Y2AuSi2(100) in P4/mbm, no. 127, film 13.6 angstroms in thickness by HSE06 hybrid DFT (remark: doubtful: it includes the strain energy of another functional's geometry) => surface formation energy 1.4 J/m²
YZrN2(110) in P4/mmm, no. 123, film 7.0 angstroms in thickness by PET-OMat-S (machine-learned potential) => surface formation energy 1.0 J/m²
Sr4Sb2O(100) in I4mm, no. 107, film 4.9 angstroms in thickness by r2SCAN meta-GGA => surface formation energy 0.6 J/m²
YOs2Si2(100) in I4/mmm, no. 139, film 6.2 angstroms in thickness by r2SCAN+SOC (remark: doubtful: it includes the strain energy of another functional's geometry) => surface formation energy 2.6 J/m²
CsO3Br in R3m, (11-20) surface, 6.4 Å film by r2SCAN+D4 => surface formation energy 0.3 J/m²
TiIr2Ga(100) in I4/mmm, no. 139, film 6.1 angstroms in thickness by WC (remark: doubtful: it includes the strain energy of another functional's geometry) => surface formation energy 2.7 J/m²
BaPdCuSb2(100) in P4/nmm, no. 129, film 7.0 angstroms in thickness by PET-MAD-S 1.6 (machine-learned potential) => surface formation energy 0.7 J/m²
AgInGeO4(100) in I-4, no. 82, film 13.5 angstroms in thickness by DFT-LDA (remark: doubtful: it includes the strain energy of another functional's geometry) => surface formation energy 0.9 J/m²
Mg2Zn2Se3Te in Cm, (010) surface, 10.4 Å film by HISS (remark: doubtful: it includes the strain energy of another functional's geometry) => surface formation energy 0.4 J/m²
Cd2Hg3S3Se2(010) in Imm2, no. 44, film 8.5 angstroms in thickness by DFT-LDA (remark: doubtful: it includes the strain energy of another functional's geometry) => surface formation energy 0.4 J/m²
Pt8Al in I4/mmm, (100) surface, 16.5 Å film by r2SCAN meta-GGA => surface formation energy 2.2 J/m²
TiCuGeSi in P4/nmm, (101) surface, 10.0 Å film by r2SCAN meta-GGA => surface formation energy 1.9 J/m²
RuRh4(10-11) in R-3m, no. 166, film 6.9 angstroms in thickness by HSE06 hybrid DFT (remark: doubtful: it includes the strain energy of another functional's geometry) => surface formation energy 2.7 J/m²
CoPt3(110) in P4/mmm, no. 123, film 5.8 angstroms in thickness by MEAM (force field) => surface formation energy 2.3 J/m²
MgTe2 (magnesium ditelluride) in Pnnm, no. 58, (010) facet, film 17.6 angstroms in thickness by DFT (PBEsol) => surface formation energy 0.4 J/m²
TaNiP(010) in Pnma, no. 62, film 7.1 angstroms in thickness by DFT-LDA (remark: doubtful: it includes the strain energy of another functional's geometry) => surface formation energy 2.6 J/m²
FeNbGe2(100) in P4/nmm, no. 129, film 7.2 angstroms in thickness by DFT (PBEsol) => surface formation energy 2.0 J/m²
VMoMnFeAl in R3m, (11-20) surface, 8.1 Å film by DFT-LDA (remark: doubtful: it includes the strain energy of another functional's geometry) => surface formation energy 3.0 J/m²
Ag9Cu(110) in P4/m, no. 83, film 9.0 angstroms in thickness by r2SCAN+D3(BJ)-ATM+SOC (remark: doubtful: it includes the strain energy of another functional's geometry) => surface formation energy 1.4 J/m²
suredaite (PbSnS3), (010) facet, film 7.8 angstroms in thickness by PET-OMat-S (machine-learned potential) => surface formation energy 0.2 J/m²
MgCdSeTe(010) in Cc, no. 9, film 13.2 angstroms in thickness by TM (remark: doubtful: it includes the strain energy of another functional's geometry) => surface formation energy 0.4 J/m²
TaPt5(010) in Cmmm, no. 65, film 11.8 angstroms in thickness by EAM (force field) => surface formation energy 1.9 J/m²
SmAsTe(010) in Pnma, no. 62, film 8.1 angstroms in thickness by SevenNet-l3i5 (machine-learned potential) => surface formation energy 0.8 J/m²
Pt2AuAg3(0001) in P-3m1, no. 164, film 14.1 angstroms in thickness by GAM (remark: doubtful: it includes the strain energy of another functional's geometry) => surface formation energy 0.6 J/m²